Q: What does r2SCAN give for Ga4 Ir1 La2 Ni3 (space group P-4m2, #115)?
A: The average QTAIM atomic volume of La is 20.9 Å3, the average QTAIM atomic volume of Ni is 16.1 Å3, the average QTAIM atomic volume of Ir is 22.7 Å3 and the average QTAIM atomic volume of Ga is 15.9 Å3.

Task: estimate the r2SCAN+rVV10 result for P2 S7 Tl2 Y1 (space group C2/c, #15).
Answer: m_h* along b 0.94 m_e, valence-band hole effective mass at an angle of 18° to a 2.7 m_e and hole effective mass at 18° from the normal to the ab plane 3.7 m_e